Computed values

## Y5As4S (Immm)
r2SCAN meta-GGA results
field gradient Vzz (S): 0.84 ×10²¹ V/m²
field gradient's asymmetry (S): 0.19
quadrupole coupling size (S): 1.41 MHz
highest NQR line (S): 0.708 MHz